Formula; Space group; System; Theory; Remark; Formation energy [eV]
Al₃O₆Sc; Cm, monoclinic; neutral O-site vacancy (next to 3 Al and 1 Sc), 30-site supercell, all Δμ = 0 relative to the elemental phases; MACE-MPA-0 (machine-learned potential); -; 7.70
MoS₂Te₂W; P3m1, trigonal; neutral Te-site vacancy (next to 3 W), 24-site supercell, all Δμ = 0 relative to the elemental phases; PBE+D3(BJ); -; 2.29
TiSiO4; F-43m; neutral Si-on-Ti antisite, 24-atom cell, from the pure elements; DFT (PBEsol); doubtful; 1.07
Zr2AlC MAX phase; P63/mmc; neutral Al vacancy, 32-atom cell, from the pure elements; DFT (r2SCAN); -; 2.54
AuCrO₂; C2/m, monoclinic; neutral Cr-site vacancy, 32-site supercell, all Δμ = 0 relative to the elemental phases; DFT (LDA); -; 3.14
HfN₃Zr₂; P3̄m1, trigonal; neutral N-site vacancy (next to 3 Hf and 3 Zr), 24-site supercell, all Δμ = 0 relative to the elemental phases; DFT (PBEsol); -; 3.66
Ge5SiN8; Pm; neutral Ge vacancy (site 1 of 5), 28-atom cell, from the pure elements; DFT (r2SCAN); doubtful: it includes the strain energy of another functional's geometry; 9.30
Ge₂Si₂VW; Amm2, orthorhombic; neutral vanadium antisite on the W site, 36-site supercell, all Δμ = 0 relative to the elemental phases; DFT (PBE); -; -0.38
PtSSe; P3m1, trigonal; neutral F in an interstitial position, 24-site supercell, all Δμ = 0 relative to the elemental phases; DFT (LDA); doubtful: it includes the strain energy of another functional's geometry; -1.49
CoMoNi₃Si₇; R3m, rhombohedral; neutral Mo antisite on the Si site (site 7 of 7), 36-site supercell, all Δμ = 0 relative to the elemental phases; DFT (r2SCAN); -; 1.27
LiInTe2; P3m1; neutral Te vacancy (next to 1 In and 3 Li), 36-atom cell, from the pure elements; DFT (PBEsol); -; 0.78
AlCu₃In₂O₆; C2/m, monoclinic; neutral Cu-site vacancy (4-fold site), 36-site supercell, all Δμ = 0 relative to the elemental phases; DFT (LDA); doubtful: it includes the strain energy of another functional's geometry; 1.35